Calculated properties

compound	space group	method	length of lattice vector a [angstrom]	b-axis length [angstrom]	c lattice constant [angstrom]	mass density [g cm⁻³]	mean nearest-neighbour distance [angstrom]	∠(a, c) of the conventional cell [deg]	observed
O₄WZn	P2₁/c	r2SCAN	5.542	4.674	5.565	7.804	1.907	112.4	O4WZn (P2/c): density 7.8 g/cm³ (experimental density)